When LiAgMn2Cl6 in R3 is calculated with r2SCAN+U, the effective mass of conduction electrons within the a–b plane is 0.47 m₀ and the electron m* (∥ c) is 0.50 m₀.
When Li3Pm2TbSe6 in C2/m is calculated with HSE06 (remark: 4f levels left out), the theoretical band gap Eg is 2.20 eV.